First-principles data

At the r²SCAN level, ordered Mg0.5Hg0.5O (P63/mmc) shows a bulk modulus of 107 GPa.
At the r²SCAN level, the (0001) surface of Na3Ti14N18 (P-31m) shows an adsorption energy of H2O by r2SCAN of -0.99 eV.
According to r2SCAN+rVV10, CsAg2VO4 (I-42m) has a density of 5.89 g/cm³, an energy above competing phases of 33 meV/atom and a cohesive energy of 4.56 eV/atom.
At the r2SCAN+rVV10 level, Bi3In2O2F11 (Pnma) shows a volume of 13.6 Å³/atom.